V_Ga near the Al2O3/In0.5Ga0.5As(110) interface, distance 9.1 Å into In0.5Ga0.5As from interface 2, (110) lower face of In0.5Ga0.5As meeting Al2O3, site coordinated by 4 As
functional: HSE06
remark: one site in one model; a metastable level; this method missed its lab check; includes rebonding
vertical transition level relative to the valence band maximum of In0.5Ga0.5As, q = -2 → -3: 0.76 eV
E_rel (q: -2 → -3, after the vertical transition): 0.38 eV
mass-weighted displacement ΔQ between charge states -2 and -3: 9.4 amu^½ Å